Computed values

We ran r²SCAN on CoPd2Cu [R-3m] and found that its interband part of Im ε(ω) at a photon energy of 0.5 eV is 47, its interband part of Im ε(ω) at a photon energy of 0.75 eV is 44, its interband part of Im ε(ω) at a photon energy of 1 eV is 40, its interband part of Im ε(ω) at a photon energy of 1.25 eV is 32, its interband part of Im ε(ω) at a photon energy of 1.5 eV is 26 and its interband part of Im ε(ω) at a photon energy of 2 eV is 21.
When Sc4Ag3Al [P4/mmm] is calculated with r²SCAN, the interband part of Im ε(ω) at a photon energy of 0.5 eV is 81, the interband part of Im ε(ω) at a photon energy of 0.75 eV is 26, the interband part of Im ε(ω) at a photon energy of 1 eV is 18, the interband part of Im ε(ω) at a photon energy of 1.25 eV is 16, the interband part of Im ε(ω) at a photon energy of 1.5 eV is 18 and the interband part of Im ε(ω) at a photon energy of 2 eV is 12.